Calculated properties

NiTi4(PO4)6 (space group R-3) by r2SCAN+U and HSE06 => strongest IR peak position 939 1/cm, absolute infrared intensity of the most intense band 12329 km/mol, ΣI_IR 52641 km/mol, highest infrared-active longitudinal optical mode frequency 1297 1/cm